Calculated properties

crystal & space group & system & functional & remark & result \\
\hline
Ca-doped wurtzite Al$_{0.75}$Sc$_{0.25}$N with 6.25% cation substitution and compensating N vacancies on 2.08% of N sites & - & fully relaxed Al$_{33}$Sc$_{12}$Ca$_{3}$N$_{47}$ supercell, one special quasi-random structure & GGA-PBEsol & the same calculation in HSE06 missed its lab check & theoretical band gap (counting any defect levels) 2.13 eV \\
polar orthorhombic (Pca21) Hf0.5Zr0.5O2 with Si on 6.25% of the cation sites & - & (111) film at -2% biaxial strain, one quasi-random Hf15Zr15Si2O64 cell, single domain, axis 1 the long one and 3 along the polarization as counted from fluorite & r2SCAN+rVV10 & - & clamped-ion piezoelectric coefficient e33 0.54 C/m²; internal-relaxation part of the piezoelectric stress coefficient e33 -2.95 C/m²; frozen-ion elastic constant C33 476 GPa \\
β-Si$_{3}$N$_{4}$ & P6$_{3}$/m & Si–H defect pair (Si$_{N}$–H$_{i}$), charge 0, C1 but nearly Cs symmetry, local vibrational mode: the 2nd highest of 2, a bend or wag of H across its bond to Si, in a phonon gap & RPBE at r2SCAN's lattice & its lab check passed, but had no case like this & harmonic vibrational frequency 794 1/cm \\
step in which adsorbed CH$_{3}$NC(CH$_{3}$)NC and adsorbed O react to give adsorbed CH$_{2}$NC(CH$_{3}$)NC and adsorbed OH on Ru(10$\bar{1}$5) & - & - & harmonic transition-state theory on r2SCAN+rVV10//rev-vdW-DF2 & the same calculation in rev-vdW-DF2 missed its lab check on barriers & log10(k$_{f}$/s⁻¹) at 200 °C, per site at unit coverages -1.9; log10(k$_{f}$/s⁻¹) at 300 °C, per site at unit coverages 0.7; log10(k$_{f}$/s⁻¹) at 400 °C, per site at unit coverages 2.5; log10(k$_{rev}$/s⁻¹) at 300 °C, per site at unit coverages 0.0 \\
SiF$_{3}$-N(SiH$_{3}$)$_{2}$ + H$_{3}$O⁺ acid hydrolysis reaction in water (Si–N cleavage, silicon nitride cluster model) & - & 3 added explicit waters, c(etchant) = 1 mol/L, along the associative path & ωB97M-V/SMD//B3LYP-D4 & this method missed its lab check; in ωB97M-V/SMD it lies below a neighboring minimum, so is no barrier from that side & ΔG(TS2, 2 H transfers) vs. separated reactants at 25 °C 57.9 kJ mol⁻¹ \\
a-In–Ga–Zn–O with cation ratio In:Ga:Zn = 2:1:2 & - & O atom (bonded to 1 In and 3 Zn; 3.31 Å from the defect) at an O vacancy (charge +2; the missing O was bonded to 3 In; nearest metals In at 2.2 Å, In at 2.9 Å, In at 3.0 Å, Zn at 3.1 Å and Ga at 3.6 Å) & r²SCAN & not checked against measurements; a learned potential made the glass; without the cell's charged background, about 0.2 eV higher per unit of positive charge; with the core hole its sign may differ & O 1s XPS binding energy shift (initial-state approximation) referenced to the mean of all O sites in the defect-free film -0.35 eV; initial-state O 1s core-level shift (CLS) from the same atom's binding energy in the pristine structure -0.08 eV \\
bixbyite In$_{2}$O$_{3}$ & - & indium–oxygen divacancy (Vac$_{In}$–Vac$_{O}$), charge 0, spin 1/2, on the In site with 6 O at a mean 2.19 Å, about C1 symmetry, nucleus: In with 6 O at 2.05 to 2.28 Å, 2.28 Å from the atom with the most spin & PBEsol on HSE06 geometries & this charge is never the stable one & N↑ − N↓ in the atom's Voronoi cell -0.005 electrons \\
CH$_{3}$* → CH$_{2}$* + H* step on the Si-terminated IrSi(011) slab (axes b < a < c) & - & - & harmonic transition-state theory on rev-vdW-DF2 & this method missed its lab check on barriers & decadic logarithm of the forward rate coefficient in s⁻¹ at 200 °C 1.6; decadic logarithm of the forward rate coefficient in s⁻¹ at 300 °C 3.5; decadic logarithm of the forward rate coefficient in s⁻¹ at 400 °C 4.8; log10(k$_{rev}$/s⁻¹) at 300 °C, per site at unit coverages 8.9 \\
the gas-phase dissociative ionization e⁻ + Ni(EtCp) → Ni + EtCp⁺ + 2 e⁻ & - & - & ωB97M-V//ωB97X-D3(BJ) & not checked against measurements; unsure, as CCSD(T) disagrees; a ground state's spin is unsure & reaction threshold energy from thermochemistry at 0 K 10.73 eV \\
aqueous cleavage of the Si-O bond of Si(CH2NH2)(OH)2-OSiH3 (a cluster model of a low-k film or a silane's monolayer) by water & - & in neat water with 3 additional explicit waters, associative route & ωB97M-V/C-PCM//B3LYP-D4 & this method missed its lab check & free energy of the pre-reaction complex with respect to the isolated reactants at 25 °C -37.8 kJ mol⁻¹; G$_{rel}$ of the Si–O bond-forming, H-transfer transition state TS1 (25 °C, zero at separated reactants) 11.5 kJ mol⁻¹; Gibbs free energy of the intermediate (adduct) relative to the separated reactants at 25 °C -21.8 kJ mol⁻¹; free energy of the second transition state (Si–O bond breaking) relative to the isolated reactants at 25 °C 7.1 kJ mol⁻¹; product-complex free energy at 25 °C, referenced to the free reactants -34.0 kJ mol⁻¹ \\
InGaZnO$_{4}$ in a low-density amorphous state at 5.53 g/cm³ & - & In atom (bonded to 6 O at 2.13 to 2.38 Å), melt-quench model no. 7, without defects & r²SCAN & such values missed their lab check, which had only other elements; a learned potential made the glass & ¹¹⁵In C_Q 151 MHz; EFG asymmetry parameter η 0.43 \\
isolated Ge⁰–Os⁰ atom pair & - & lowest-energy state found, with respect to the isolated atoms & scalar-relativistic MP2 & not checked against measurements; lacks spin-orbit coupling, which matters here & two-body interaction energy at 1 Å separation 179.2 eV; two-body interaction energy at 1.1 Å separation 111.6 eV; two-body interaction energy at 1.2 Å separation 69.54 eV; two-body interaction energy at 1.4 Å separation 25.92 eV; two-body interaction energy at 1.5 Å separation 14.38 eV; two-body interaction energy at 1.6 Å separation 6.956 eV \\
Al & Fm-3m & Ru on Al's site at the intrinsic stacking fault on (111) & PBEsol on rescaled r2SCAN geometries (VASP) & not checked against measurements; the reference site may not be converged & E$_{seg}$ at the site nearest the fault plane, negative for binding 0.108 eV; segregation energy at the lowest-energy site near the fault (negative = bound) -0.085 eV \\
elementary step SiH$_{2}$N(CH$_{3}$)$_{2}$* + * → SiHN(CH$_{3}$)$_{2}$* + H* on Mo(111) & - & - & rev-vdW-DF2 & not checked against measurements & Δ$_{r}$E for separately adsorbed species -0.18 eV \\
cleavage by aqueous OH⁻ of the Si–O bond in the PSG cluster model Si(OH)$_{3}$-OPO(OH)$_{2}$ & - & 3 added explicit waters, c(etchant) = 1 mol/L, along the associative path & ωB97M-V/C-PCM//B3LYP-D4 & this method missed its lab check; the change with temperature is unreliable & log₁₀(k$_{TST}$/s⁻¹) per bond (80 °C, [etchant] = 1 M) 6.0 \\
methylated amorphous SiO$_{2}$ with 2.8 Si-CH$_{3}$/nm² and 1.4 OH/nm² (model of SiOCH) & - & (1,3-cyclohexadiene)(p-cymene)ruthenium adsorbed, cell footprint 1.45 nm² & transition-state theory on optB88-vdW//r2SCAN+rVV10 & not checked against measurements; one patch of a glass that a learned potential made; the slab may have a lower form & Arrhenius activation energy of molecular desorption at 250 °C 1.11 eV; log10 of the molecular desorption rate constant in s⁻¹ at 150 °C 5.9; log10 of the molecular desorption rate constant in s⁻¹ at 250 °C 8.4; log10 of the molecular desorption rate constant in s⁻¹ at 350 °C 10.1; log10 of the molecular desorption rate constant in s⁻¹ at 450 °C 11.3 \\